hexagonal WVN$_2$ in P6$_3$/mmc by DFT-PBE → volume 9 Å³ per atom